DFT results

Task: estimate the r²SCAN result for fcc Au.
Answer: electrical resistivity at 300 K 3 micro-ohm cm
Measurements on Au (Fm-3m) find a resistivity of 2.35 μΩ cm (fcc, 293 K).

Q: What does PET-OMAD-S (machine-learned potential) give for AlBNAs (R3m)?
A: The formation energy from the elements is -0.6 eV per atom.

Task: estimate the TPSS result for Na (R-3m).
Answer: mean density of states in a window of roughly ±0.4 eV centred on EF 0.479 states/eV per atom

Task: estimate the r²SCAN result for Mg3Al5 (Amm2).
Answer: mean density of states in a window of roughly ±0.4 eV centred on EF 0.379 states/eV per atom

Q: What does PET-OMat-S (machine-learned potential) give for HfNbN (P4/nmm)?
A: The GH is 99.75 GPa, the E_Hill is 258.3 GPa, the elastic stiffness constant C11 is 327.0 GPa, the elastic stiffness constant C12 is 137.9 GPa, the elastic stiffness constant C13 is 148.8 GPa and the elastic stiffness constant C33 is 365.9 GPa.

Task: estimate the GGA-PBEsol result for Al2PAs (P-4m2) (+3% biaxial strain in the (001) plane).
Answer: (001) out-of-plane strain -3.186 %

Task: estimate the WC result for c-BN (-3% biaxial strain in the (110) plane).
Answer: CBM effective mass 0.38 m0

Task: estimate the GGA-PBEsol result for IrPtAg2 (P4/mmm) (remark: without LO-TO splitting).
Answer: maximum zone-center phonon frequency (no LO-TO splitting) 192 cm⁻¹

Q: What does r²SCAN give for WRuSi (F-43m)?
A: The lowest optical phonon frequency at Γ (imaginary shown as negative) is 209.3 cm⁻¹.

Q: What does GGA-PBEsol give for cubic CdS (F-43m) (at 4 GPa)?
A: The hole effective mass (harmonic mean over directions) is 0.280 m0, the GH is 14.28 GPa, the E_Hill is 40.43 GPa, the elastic stiffness constant C11 is 89.20 GPa and the elastic stiffness constant C12 is 74.79 GPa.
In the lab, CdS (P63mc) at ambient pressure shows a hole mass of 0.8 m_e (300 K). In the lab, CdS (hexagonal, P63mc) at ambient pressure shows a shear modulus of 15 GPa (polycrystal, 293 K) and a Young's modulus of 42 GPa (polycrystal, 293 K).

Task: estimate the SevenNet-0 (machine-learned potential) result for HfZrCN (P4/mmm).
Answer: K0 252 GPa

Q: What does GGA-PBEsol give for 3R-AgInO2 (-1% biaxial strain in the (0001) plane)?
A: The elastic stiffness constant C33 is 334.8 GPa, the elastic stiffness constant C44 is 10.17 GPa, the strain energy Es is 2.176 meV atom⁻¹, the average in-plane stress (tensile positive) is -2.014 GPa and the νH is 0.389.